Calculations on Cu2ZnGeO4 in Pmn2_1, orthorhombic with r2SCAN+rVV10 yield a density of 5.96 g/cm³, an energy above competing phases of 154 meV/atom and a cohesive energy of 4.37 eV/atom.